Computed values

[DFT-PBEsol] rock-salt NbC in Fm-3m, Cl substituting for C, 25% Cl: density of states within about 0.4 eV of the Fermi energy = 0.385 states/eV per atom
[hybrid DFT (HSE06)] InAlSb2 in Pmn21, neutral In vacancy, 32-atom cell: M_tot per cell = 1 μB, largest local spin magnetic moment μ_spin = 0.145 μB
[DFT (LDA)] titanium orthosilicate in Cmmm, (100) surface, 6.3 Å thick film: γ_surf = 0.86 J/m²
[AM05] Co3NiGeSi3 in Amm2: density of states within about 0.4 eV of the Fermi energy = 0.677 states/eV per atom, near-E_F spin polarization = -12.56 %, largest local spin magnetic moment μ_spin = 0.269 μB
[MACE-MPA-0+D3(BJ) (machine-learned potential)] ordered Sb2Se1.5Te1.5 in Pm, two-dimensional (2D) nanosheet, thickness 1 layer: cleavage energy E_cl = 0.47 J/m²
[DFT-PBE] CrAu4 in I4/m: a-axis lattice constant = 6.552 angstrom, c = 4.102 angstrom, crystal density = 15.84 g/cm3, mean distance to the closest neighbouring atom = 2.890 angstrom, shortest interatomic distance = 2.887 angstrom
[DFT-PBEsol] ordered Sn0.25Ge0.75 in C2/m, (001) surface, 7.2 Å film with H-terminated surfaces: conduction band minimum below the vacuum level = 3.86 eV
[PBE+U] CdCo2Sb2P6O24 in R-3: magnetization M = 0.23 μ_B/atom
[rigid-ion Morse (force field)] ZnZrO3 in R3c: bulk modulus B = 180 GPa
[DFT-PBE] NiCuAl2 in Cm, Fe substituting for Cu, 11.1% Fe: density of states within about 0.4 eV of the Fermi energy = 0.309 states/eV per atom, near-E_F spin polarization = -6.50 %, M_tot per cell = 0.827 μB, largest local spin magnetic moment μ_spin = 0.891 μB
[DFT-PBE] FeCu3 in P4/mmm, (110) surface, 5.4 Å film (remark: doubtful): shortest interatomic distance = 2.452 angstrom
[DFT (LDA)] GaAl5As3P3 in Pmm2: E_form = -0.53 eV atom⁻¹